DFT results

## InGaZnO₄ (amorphous, quench rate = 3 K/ps), O atom (bonded to 3 In; to 3 In and 1 Zn without the defect; 2.19 Å from the defect) at an O vacancy (charge +2; the missing O was bonded to 2 In, 1 Ga and 1 Zn; nearest metals In at 2.0 Å, Zn at 2.1 Å, Ga at 2.3 Å, In at 2.8 Å and In at 2.8 Å)
LAK on r²SCAN geometries results
remark: such values missed their lab check; a learned potential made the glass; includes a lasting rearrangement of the glass
quadrupole coupling C_Q of ¹⁷O: 4.83 MHz

## amorphous oxide with a metal composition of In:Ga:Zn = 2:1:1, O atom (bonded to 1 In, 1 Ga and 1 Zn; 3.70 Å from the defect) at an O vacancy (charge 0; the missing O was bonded to 1 In, 1 Ga and 1 Zn; nearest metals Ga at 1.4 Å, In at 1.8 Å, Zn at 2.0 Å, In at 3.6 Å and In at 3.8 Å)
HSE06 on r²SCAN geometries results
remark: such values missed their lab check; a learned potential made the glass
quadrupole coupling C_Q of ¹⁷O: 4.30 MHz

## amorphous indium zinc oxide with an atomic In:Zn ratio of 5:1, O atom (bonded to 2 In and 2 Zn; 3.10 Å from the defect) at interstitial H (charge -1; as a hydroxyl; nearest metals Zn at 2.1 Å, In at 2.5 Å, In at 2.5 Å, In at 2.6 Å and In at 3.2 Å)
LAK on r²SCAN geometries results
remark: such values missed their lab check; a learned potential made the glass; it may ionize in a larger cell; metals trap two of the electrons, and in HSE06 such forms are almost never as stable as charge +1
quadrupole coupling C_Q of ¹⁷O: -2.13 MHz